transition-state theory on RPBE with PBEsol's prefactor gives a single Hf atom adsorbed at the B step edge (triangular microfacet) of Ru(0001) (remark: the same calculation in r2SCAN+rVV10 missed its lab check on barriers) a jump rate per path parallel to the step at its foot, 25 °C of 1.2e+06 s⁻¹, a jump rate per path parallel to the step at its foot, 100 °C of 2e+07 s⁻¹, a jump rate per path parallel to the step at its foot, 250 °C of 5e+08 s⁻¹ and a jump rate per path parallel to the step at its foot, 400 °C of 3e+09 s⁻¹.
transition-state theory on PBEsol predicts that Co adatom at a close-packed V(110) step (remark: the same calculation in r2SCAN+rVV10 missed its lab check on barriers; the adatom is metastable, as it's lower once it enters or rearranges the surface; functionals disagree on its spin) has a jump rate per path parallel to the step at its foot, 25 °C of 5e+06 s⁻¹, a jump rate per path parallel to the step at its foot, 100 °C of 7e+07 s⁻¹, a jump rate per path parallel to the step at its foot, 250 °C of 1.4e+09 s⁻¹ and a jump rate per path parallel to the step at its foot, 400 °C of 7.7e+09 s⁻¹.
transition-state theory on RPBE with PBEsol's prefactor gives an isolated Ni adatom at the A-type step (square microfacet) of Pt(111) (remark: the same calculation in r2SCAN+rVV10 missed its lab check on barriers) a jump rate per path parallel to the step at its foot, 25 °C of 44 s⁻¹, a jump rate per path parallel to the step at its foot, 100 °C of 7900 s⁻¹, a jump rate per path parallel to the step at its foot, 250 °C of 2.9e+06 s⁻¹ and a jump rate per path parallel to the step at its foot, 400 °C of 7.8e+07 s⁻¹.
transition-state theory on PBEsol with r²SCAN+rVV10's prefactor predicts that Pt adatom at a close-packed Ag(100) step (remark: the same calculation in r2SCAN+rVV10 missed its lab check on barriers; the adatom is metastable, as it's lower once it enters or rearranges the surface) has a jump rate per path parallel to the step at its foot, 25 °C of 150 s⁻¹, a jump rate per path parallel to the step at its foot, 100 °C of 17000 s⁻¹, a jump rate per path parallel to the step at its foot, 250 °C of 3.8e+06 s⁻¹ and a jump rate per path parallel to the step at its foot, 400 °C of 7.6e+07 s⁻¹.